Calculations on Rb3Cd2ZnF9 (P-3m1) with DFT (r2SCAN) yield a formation energy from the elements of -2.75 eV per atom.
With DFT (r2SCAN), we obtain for Y2PdCu3 (Fmmm) a formation energy from the elements of -0.41 eV per atom.
Calculations on Sr2MgRh4Ga3 (P-4m2) with DFT (r2SCAN) yield a formation energy from the elements of -0.66 eV per atom.
Calculations on Cu2PdGe (Fmmm) with DFT (r2SCAN) yield a formation energy from the elements of -0.12 eV per atom.
With r2SCAN+U, we obtain for Ni6OF11 (Amm2) a formation energy from the elements of -2.15 eV per atom.
Calculations on UMn2Ge2 (I4/mmm) with DFT (r2SCAN) yield a formation energy from the elements of -0.41 eV per atom.
With r2SCAN+rVV10, we obtain for TlCaLaCl6 (P-31c) a formation energy from the elements of -2.41 eV per atom.
With DFT (r2SCAN), we obtain for Hf3Ru3GeSi2 (P-62m) a formation energy from the elements of -0.89 eV per atom.
Calculations on ordered Ba2AuAs0.5P0.5 (P2/m) with r2SCAN+rVV10 yield a formation energy from the elements of -1.03 eV per atom.
With DFT (r2SCAN), we obtain for Pr(SO4)(OH) (P21/c) a formation energy from the elements of -2.27 eV per atom.
Calculations on PbYbBr4 (P2/m) with r2SCAN+rVV10 yield a formation energy from the elements of -1.60 eV per atom.
Calculations on Sc2In (P-62m) with DFT (r2SCAN) yield a formation energy from the elements of -0.42 eV per atom.
With DFT (r2SCAN), we obtain for CaPdSn (Pnma) a formation energy from the elements of -0.84 eV per atom.
Calculations on C8H4Cu3IN8 (C2/m) with r2SCAN+rVV10 yield a formation energy from the elements of 0.13 eV per atom.
With DFT (r2SCAN), we obtain for MnRh6Ir (P4/mmm) a formation energy from the elements of -0.12 eV per atom.
Calculations on BaSr5Zn6 (Cmmm) with DFT (r2SCAN) yield a formation energy from the elements of -0.16 eV per atom.